First-principles data

With r²SCAN, we obtain for an O atom (bonded to 2 In and 1 Ga; to 1 In and 2 Ga without the defect; 3.99 Å from the defect) at an O vacancy (charge +2; the missing O was bonded to 2 In, 1 Ga and 1 Zn; nearest metals In at 2.1 Å, Ga at 2.2 Å, In at 2.3 Å, Zn at 2.6 Å and In at 3.2 Å) in a-In–Ga–Zn–O with cation ratio In:Ga:Zn = 2:3:1 (remark: not checked against measurements; a learned potential made the glass; without the cell's charged background, about 0.2 eV higher per unit of positive charge; with the core hole its sign may differ) an O 1s binding energy shift in the initial-state approximation, relative to the O mean in the pristine film of -0.16 eV and an O 1s binding energy shift in the initial-state approximation, relative to the same atom without the defect of -0.14 eV. Calculations on the reaction CCCCC* → CCC* + C2* on Al/Cu-terminated θ-CuAl2(101) with RPBE//rev-vdW-DF2 (remark: not checked against measurements; the surface itself rearranges) yield a ΔE_rxn (species adsorbed separately) of 0.67 eV. Calculations on dissociation of adsorbed CH2CHNH2 into CHCHNH2* and H* on Al-terminated Ni2Al3(10-11) with optB88-vdW//rev-vdW-DF2 (remark: the same calculation in rev-vdW-DF2 missed its lab check; a much lower path may exist) yield a forward activation barrier from the adsorbed reactant of 1.58 eV and a TS energy vs. gas-phase reactant of -0.78 eV. Calculations on the fourth transition state in the aqueous cleavage of the Si-N bond of Si(OH)F2-NHSiH3 (a cluster model of silicon nitride) by HO2⁻ (keeping its O-O bond) (3 further explicit waters, etchant at 1 mol/L, associative path; at this point: Si-N breaks) with B3LYP-D4/C-PCM yield a Si–N distance to the leaving group of 2.325 Å and a magnitude of the imaginary vibrational frequency of 184 1/cm.